An ordered monolayer of the thiol C11H25NS (R-SH → RS* + ½ H2, R = 11-aminoundecyl) on pristine (100) face of TiN was studied in BEEF-vdW on rev-vdW-DF2 geometries (remark: not checked against measurements; a small difference, which magnifies errors), where its reaction energy per added molecule (on going from 3.20 to 3.74 per nm², negative if favourable) equals 0.4 eV and its reaction energy per added molecule (on going from 3.74 to 4.48 per nm², negative if favourable) equals -3.6 eV. An O atom (bonded to 1 In, 2 Ga and 1 Zn; to 1 In, 1 Ga and 2 Zn without the defect; 2.77 Å from the defect) at interstitial H (charge -1; as a hydroxyl; nearest metals Zn at 2.3 Å, Zn at 2.4 Å, In at 2.6 Å, Ga at 2.6 Å and Ga at 2.7 Å) in a-In–Ga–Zn–O with cation ratio In:Ga:Zn = 2:3:1 was studied in r²SCAN (remark: such values missed their lab check; a learned potential made the glass; metals trap two of the electrons, and in HSE06 such forms are almost never as stable as charge +1; includes a lasting rearrangement of the glass), where its quadrupole coupling C_Q of ¹⁷O equals 2.23 MHz and its field-gradient asymmetry η equals 0.07. An O atom (bonded to C, and to 2 Co of the surface) of intact adsorbed tBuCOOH on uncovered (0001) face of cobalt (θ = 1.19 nm⁻²) was studied in r2SCAN+rVV10, where its bond length O-C equals 1.25 Å, its shortest bond length O-Co (to the surface) equals 2.07 Å, its longest bond length O-Co (to the surface) equals 2.17 Å and its height above the adsorbate-free surface's top heavy atom equals 1.8 Å. Within rev-vdW-DF2 with spin-orbit coupling, 6-layer WS₂ in AbA CaC BcB CaC AbA BcB stacking (site order: bottom to top, uppercase = anion) (remark: not checked against measurements) is found to have a valence band maximum relative to the vacuum above (at Γ) of -5.444 eV, a share of the valence band maximum on layer 1 from the bottom of 1 %, a share of the valence band maximum on layer 2 from the bottom of 6 %, a share of the valence band maximum on layer 3 from the bottom of 12 %, a share of the valence band maximum on layer 4 from the bottom of 28 % and a share of the valence band maximum on layer 5 from the bottom of 39 %. Within rev-vdW-DF2, the elementary step HCHO* → CH₂* + O* on PF₃-covered Ir(111) with 2.9 preadsorbed PF₃ per nm² (1.03 nm² surface supercell) (remark: not checked against measurements; an adsorbed state may be short-lived) is found to have a reaction energy (each species adsorbed separately) of -0.11 eV. Within HSE, Ni on Sn's site in rutile SnO2 (P42/mnm) (in its lowest form at each charge) (remark: the spin is unsure; the supercell may bias an open shell's anisotropy; not checked against measurements) is found to have a transition level above the valence band top at a hydrostatic volume change of -1.5% (-1/-2) of 2.145 eV, a transition level above the valence band top at a hydrostatic volume change of +1.5% (-1/-2) of 1.921 eV, a transition level above the valence band top at -2% biaxial strain in the (001) plane (-1/-2) of 2.239 eV, a transition level above the valence band top at +2% biaxial strain in the (001) plane (-1/-2) of 1.845 eV, a transition level above the valence band top at -1% strain under uniaxial stress along [100] (-1/-2) of 2.056 eV and a transition level above the valence band top at +1% strain under uniaxial stress along [100] (-1/-2) of 2.014 eV. The reaction O-GaEt2* + NH2 → O-GaEt(CH2CH2)* + NH3 (hydrogen abstraction by a radical; following O-H* + GaEt3 → O-GaEt2* + C2H6; the grafted Ga is bonded to one O and one OH of the surface) on hydroxylated α-cristobalite SiO₂(101) (single silanols, 4.9 OH/nm²) (1.63 nm² surface cell) was studied in r2SCAN+rVV10, where its N-H distance at the transition state (a bond that the reaction forms) equals 1.52 Å, its C-H distance at the transition state (a bond that the reaction breaks) equals 1.20 Å and its lower bound on the transition state's imaginary frequency equals 389 cm-1. Within r²SCAN, the titanium interstitial in tetragonal HfSiO₄ (I4₁/amd) (ground-state configuration along the migration path) (remark: depends on the cell's size; a rival form or path lies close; not checked against measurements) is found to have a relaxation volume (charge +4, Fermi level at the valence band top) of 14.9 Å³ and a relaxation volume (charge +4, Fermi level at the conduction band bottom) of 30.8 Å³. A Hf atom (bonded to 6 O at 1.97 to 2.41 Å; 4.3 Å from the defect's centre; 0.7 Å into the amorphous SiO2 from the SiO2/Hf0.5Zr0.5O2 interface nearest the channel's lower face) at interstitial H (charge +1; 2.8 Å into the amorphous SiO2 from the SiO2/Hf0.5Zr0.5O2 interface nearest the channel's lower face) in a stack of Hf₀.₅Zr₀.₅O₂ on SiO₂/Si(001) was studied in r2SCAN ΔSCF on HSE06 geometries (remark: atoms' shifts narrowly missed their lab check; one small model of the interface; a final state kept from drawing electrons into an empty level; the frozen core made Hf's shifts 21% too large in test molecules; includes this model's interface dipole), where its core-level Hf 4f binding-energy shift (relative to the mean line inside the amorphous Hf0.5Zr0.5O2 without the defect) equals 0.93 eV. Within HSE, an O vacancy with added H and OH near the interface of SiO2 on Si(001) (model 2) (d_int = 0.8 Å (in Si, from interface #1)) (remark: one site in one model) is found to have a net spin moment (charge state +1) of 1 μB and a largest Hirshfeld spin of one atom, on Si (charge state +1) of 0.31 μB. Within r2SCAN on r2SCAN+rVV10 geometries, a surface O atom (bonded to 3 Zn, and to Zn of the adsorbate; level with the adsorbate-free surface's top heavy atom) beside the adsorbed product of the step O-ZnEt* + N2O → O-Zn(OEt)* + N2 (earlier: ZnEt2 binds at O-H and loses Et as C2H6) on (0001) face of wurtzite-structure ZnO after hydroxylation, carrying 5.6 OH bridges per nm² (θ = 0.92 nm⁻²) (remark: the slab has an unscreened polarization field; the product may have lower forms) is found to have a Bader charge of O (ground state) of -1.24 e and a Bader charge of O (with the core hole, counting its charge) of -0.80 e. Within HSE06 + transition-state theory with r2SCAN prefactors, O interstitial in an amorphous Ga-Zn mixed oxide (Ga:Zn = 2:1 by moles of metal) (average over sites) (remark: a learned potential made the glass; not checked against measurements; a lower hop is often missed) is found to have a log10 of the lowest-barrier hop's rate per second (charge -2, the spare oxide ion moves on, at 100 °C) of 0.1, a log10 of the lowest-barrier hop's rate per second (charge -2, the spare oxide ion moves on, at 250 °C) of 3.9 and a log10 of the lowest-barrier hop's rate per second (charge -2, the spare oxide ion moves on, at 400 °C) of 6.0. Within RPBE//rev-vdW-DF2, CH₃CNC(CH₂)CH₂(a) → CH₂C(CH₂)NCCH₂(a) + H(a) on CoSi₂(110)-Co/Si (remark: not checked against measurements; the surface itself rearranges) is found to have a reaction energy (each species adsorbed separately) of 0.33 eV. Within r²SCAN, a free-standing 3.11 nm thick (110) film of tetragonal CuAl₂ (I4/mcm) (ordered nitrogen adsorption at 4.9 atoms/nm² on the upper face of a slab of 29 atomic planes, each side ending in Al initially 1.35 Å from the Al plane beneath, conduction along [11̄1̄] at 300 K) (remark: not checked against measurements) is found to have a ballistic conductance per width (Fermi level shifted by -0.2 eV) of 23.1 G₀/nm, a ballistic conductance per width (Fermi level shifted by -0.1 eV) of 22.2 G₀/nm, a ballistic conductance per width (Fermi level shifted by +0.1 eV) of 22.7 G₀/nm and a ballistic conductance per width (Fermi level shifted by +0.2 eV) of 24.1 G₀/nm. An O atom (bonded to 3 In and 1 Zn; 3.72 Å from the defect) at an O vacancy (charge +2; the missing O was bonded to 3 In and 1 Zn; nearest metals Zn at 2.1 Å, In at 2.4 Å, In at 2.5 Å, In at 3.0 Å and Zn at 3.7 Å) in amorphous In-Zn oxide (In:Zn = 2:1) was studied in r²SCAN (remark: not checked against measurements; a learned potential made the glass; includes a lasting rearrangement of the glass; without the cell's charged background, about 0.2 eV higher per unit of positive charge; with the core hole its sign may differ), where its initial-state O 1s binding-energy shift (relative to its element's mean in the defect-free film) equals 0.28 eV and its initial-state O 1s binding-energy shift (relative to the same atom without the defect) equals -0.44 eV. Within HISS, Mg on Ga's site with added H near the interface of SiO2 on the polar faces of GaN (in the GaN, 3.5 Å away from interface 1 with SiO₂, gallium face (0001)) (remark: one site in one model; not checked against measurements) is found to have a passivation reaction energy (negative if exothermic) exchanging atoms with H2 molecules (Fermi level at mid-gap of GaN) of -0.20 eV. Within ωB97X-D3(BJ), the gas-phase metathesis [CoCl₂(tmeda)] + SiH₂Cl₂ → [CoHCl(tmeda)] + SiHCl₃ (tmeda: tetramethylethylenediamine) is found to have a Si-Cl distance (new bond in the second product) of 2.03 Å, a Si-Cl Mayer bond order (new bond in the second product) of 1.22 and a Hirshfeld charge on the Si in the second product of 0.35 e. MoO2Br2 adsorbed on Si-terminated Mo3Si(110) precovered with 14.8 H per nm² (1.35 nm² cell) was studied in optB88-vdW//rev-vdW-DF2 (remark: the same calculation in rev-vdW-DF2 missed its lab check on clean surfaces; the layer rearranges into a higher form than its reference, and a lower one may exist), where its adsorption energy (negative if bound) equals -2.88 eV. A Ge atom (bonded to 3 Si at 2.38 to 2.41 Å and 1 Ge at 2.43 Å; 4.8 Å from the defect's centre; 6.2 Å into the Si0.75Ge0.25 from the interface) at interstitial H (charge -1; 8.7 Å into the Si0.75Ge0.25 from the interface) in a stack of Si₀.₇₅Ge₀.₂₅(001)/SiO₂ heterostructure with the Si₀.₇₅Ge₀.₂₅ epitaxially strained to Si was studied in r2SCAN ΔSCF on HSE06 geometries (remark: atoms' shifts narrowly missed their lab check; one small model of the interface; the alloy is an ordered stand-in), where its core-level Ge 2p binding-energy shift (relative to the mean line inside the Si0.75Ge0.25 without the defect) equals -0.34 eV. rhombohedral InGaZnO₄ (R3m) with I substituting for 2.78% of the O (1.4×10²¹ dopants per cm³) (Ga and Zn each in their own layers, supercell of neutral dopants, dopant site with 1 Ga and 3 Zn nearest neighbors, lattice constants from undoped r2SCAN, SOC not included) was studied in LAK on r2SCAN geometries (remark: the same calculation in HSE06 missed its lab check), where its optical effective mass along c (undoped host with as many electrons in rigid bands) equals 0.518 m_e and its optical effective mass perpendicular to c (undoped host with as many electrons in rigid bands) equals 0.444 m_e. Randomly placed Ti atoms on W sites in cubic W (Im3̄m) (N_defects/N_sites = 6.0/100) was studied in GGA-PBEsol, where its shortest distance from Ti to the nearest Ti equals 2.73 Å, its shortest distance from Ti to the nearest W equals 2.71 Å and its shortest distance from W to the nearest W equals 2.69 Å. Within GGA-PBEsol, cubic Ni (Fm3̄m) (tensile loading in the [111] direction, uniaxial stress state) (remark: past the first instability in PBEsol) is found to have a true tensile stress (at 30% tensile strain) of 38.0 GPa. Within r²SCAN, the gold interstitial in LiNbO3-type LiTaO₃ (remark: the guest may have taken a host atom's site) is found to have a Bader charge of the Au atom (defect charge +5) of 1.70 e, a Bader charge of the Au atom (defect charge +4) of 1.44 e, a Bader charge of the Au atom (defect charge +2) of 0.90 e and a Bader charge of the Au atom (defect charge +1) of 0.53 e. Within GGA-PBEsol, the band of the symmetric N-H stretch of NH2 bonded to Hf (the lower in wavenumber of 2 such; one mode per cell) at the reacting site after the step N-H* + N-Hf(NH2)3* → (N)2Hf(NH2)2* + NH3 (earlier: HfCl4 binds at N-H and loses Cl as HCl, then NH3 replaces the grafted group's Cl with NH2, releasing HCl (three times)) on β-Si₃N₄(0001) with 6.0 NH₂/nm² and 6.0 NH/nm² (1.5 nm² supercell) (remark: the product may have lower forms) is found to have a mean length of the stretching bonds of 1.025 Å.